DFT results

According to r2SCAN+rVV10, Au/1H-MoTe2 monolayer with one upper-face Te monovacancy (one Au atom, no substrate) (where it lands from above) (remark: this method missed its lab check) has a vertical displacement from the sheet midplane, upward positive of 1.68 angstrom. According to r2SCAN+rVV10, Ti adatom on free-standing 1L 1H-MoSe2 with a V_Mo + 3V_Se defect complex of adjacent sites, cut from the upper face (where it lands from below) (remark: this method missed its lab check) has a vertical displacement from the sheet midplane, upward positive of -0.42 angstrom.